First-principles data

Task: estimate the r²SCAN+SOC result for electron transport in Zn4TeSe2S (#121).
Answer: S at carrier concentration 1e+18 cm⁻³ and T = 900 K -389 uV/K, S at carrier concentration 1e+19 cm⁻³ and T = 900 K -202 uV/K and S at carrier concentration 1e+20 cm⁻³ and T = 900 K -71 uV/K